{"formula": "NbMoS2Se2", "sg": "Cm", "case": "sheet, 2 layers", "xc": "rev-vdW-DF2", "remark": "doubtful", "work function [eV]": 5.74}
{"formula": "MgRuGa", "case": "(100) film, about 10 Å thick (on the ordered crystal's own axes), with In for the outermost Ga", "xc": "N12", "work function [eV]": 3.84}
{"formula": "BaPd4Ge4", "sg": "I4/m", "case": "(001) surface, 7.2 Å film", "xc": "PBEsol", "work function [eV]": 4.25}
{"formula": "Ir", "sg": "No. 166", "case": "(11-20) surface plane, 10.8 Å film", "xc": "HSE06", "work function [eV]": 4.88, "measured": "Ir (Fm-3m): work function 5.3 eV (polycrystal, Richardson value with fitted prefactor, thermionic emission)"}
{"formula": "Rh3 Y2 Zr1", "sg": "No. 164", "case": "(10-10) surface plane, 4.1 Å film", "xc": "r²SCAN", "remark": "doubtful", "work function [eV]": 3.00}
{"formula": "CoO2", "case": "sheet", "xc": "BEEF-vdW", "work function [eV]": 8.04}
{"formula": "Ga3 Y2 Zn1", "sg": "No. 156", "case": "(11-20) surface plane, 8.7 Å film", "xc": "HSE06", "work function [eV]": 4.06}
{"formula": "Al3 Ca3 Pt1 Sn2", "sg": "No. 189", "case": "(10-10) surface plane, 18.8 Å film", "xc": "PBEsol", "work function [eV]": 3.35}
{"formula": "La1 Si3 Ta1", "case": "(11-20)-oriented film, about 9 Å thick (on the ordered crystal's own axes)", "xc": "HSE06", "work function [eV]": 4.35}
{"formula": "Ag3 As1 Ca3 Sb2", "sg": "No. 189", "case": "(10-10) surface plane, 12.7 Å film", "xc": "r²SCAN", "work function [eV]": 3.08}
{"formula": "Ir1 Te5", "sg": "No. 12", "case": "(010) surface plane, 4.1 Å film", "xc": "r²SCAN", "work function [eV]": 4.43}
{"formula": "Mn4 Ti1 Zr1", "case": "(10-10)-oriented film, about 12 Å thick", "xc": "PBEsol", "work function [eV]": 3.67}
{"formula": "Au1 Bi1 Cu1 Sn1", "sg": "No. 156", "case": "(11-20) surface plane, 8.7 Å film", "xc": "r²SCAN", "work function [eV]": 4.44}
{"formula": "Ni8Cu", "sg": "I4/mmm", "case": "(110) surface, 10.4 Å film", "xc": "PBEsol", "work function [eV]": 5.06}
{"formula": "Sr2Ti2AsSbOF2", "sg": "I4mm", "case": "(100) surface, 6.1 Å film", "xc": "HISS+SOC", "remark": "doubtful: this k-mesh is coarse for a metal", "work function [eV]": 2.99}
{"formula": "Ga1 Sn1 Te1", "sg": "No. 166", "case": "nanosheet, 2 layers", "xc": "rVV10", "work function [eV]": 4.63}
{"formula": "Al4 Ir2 Ni1 Pt1", "sg": "No. 99", "case": "(110) surface plane, 10.4 Å film", "xc": "HSE06", "work function [eV]": 5.02}
{"formula": "Nb5Mo4", "sg": "I4/mmm", "case": "(100) surface, 14.4 Å film", "xc": "HSE06", "work function [eV]": 3.82}
{"formula": "MgY3Ir2", "sg": "P4/mmm", "case": "(110) surface, 9.8 Å film", "xc": "PBEsol", "work function [eV]": 3.48}
{"formula": "Fe1 Ni3", "sg": "No. 166", "case": "(11-20) surface plane, 3.7 Å film", "xc": "HSE12s", "remark": "doubtful: the run may have ended in a false, metastable or unconverged electronic or spin state", "work function [eV]": 4.00}
{"formula": "LaRu2GeN", "sg": "Cmcm", "case": "(100) surface, 5.9 Å film", "xc": "rev-vdW-DF2", "work function [eV]": 4.11}
{"formula": "Al1 Cu1 Hf1 Rh1", "sg": "No. 216", "case": "(110) surface plane, 6.6 Å film", "xc": "r²SCAN", "work function [eV]": 4.07}
{"formula": "AlB2-type VB2", "case": "(10-11) surface plane, 15.6 Å film", "xc": "r²SCAN", "work function [eV]": 4.69, "measured": "VB2 (P6/mmm): work function 3.88 eV (probably effective work function, type uncertain, thermionic emission)"}
{"formula": "TiIrPt", "sg": "P63/mmc", "case": "(11-20) surface, 8.7 Å film", "xc": "r2SCAN+D3(BJ)-ATM+SOC", "work function [eV]": 4.97}
{"formula": "In5 Se1", "sg": "No. 8", "case": "(010) surface plane, 5.8 Å film", "xc": "r²SCAN", "work function [eV]": 4.04}
{"formula": "Mo1 Re1 S3 Se1", "sg": "No. 8", "case": "nanosheet, 1 layer", "xc": "r2SCAN+D3(BJ)", "remark": "doubtful", "work function [eV]": 4.28}
{"formula": "Al4 Co1 Pt2", "sg": "No. 166", "case": "(0001) surface plane, 6.8 Å film", "xc": "HSE06", "remark": "doubtful", "work function [eV]": 4.61}
{"formula": "Mg5 O6 V1", "sg": "No. 12", "case": "(010) surface plane, 4.5 Å film", "xc": "LDA+U", "remark": "doubtful", "work function [eV]": 2.51}
{"formula": "Ag1 Hf1", "case": "(001)-oriented film, about 13 Å thick", "xc": "v2-sregTM", "work function [eV]": 4.35}
{"formula": "Ag1 F12 Ta2", "sg": "No. 2", "case": "nanosheet, 1 layer", "xc": "LDA", "work function [eV]": 8.67}
{"formula": "Cu1 Pt5", "sg": "No. 12", "case": "(110) surface plane, 10.7 Å film", "xc": "r²SCAN", "work function [eV]": 5.18}
{"formula": "Ag1 Pd2 Rh1 Sc4", "sg": "No. 166", "case": "(10-10) surface plane, 6.7 Å film", "xc": "optB88-vdW", "work function [eV]": 3.53}